According to PBEsol on rescaled r2SCAN geometries, I trapped at a vacancy of Pt in PtAl2 [Fm-3m] (remark: not checked against measurements; the lowest interstitial has a host atom off its site, which may take a high barrier to reach; in the undisturbed crystal it would dissolve less, bind to vacancies much more strongly and perhaps move faster) has a log10 of the vacancies per host atom needed to trap half of the I (100 °C) of -31.1, a log10 of the vacancies per host atom needed to trap half of the I (400 °C) of -17.1 and a log10 of the vacancies per host atom needed to trap half of the I (800 °C) of -10.6.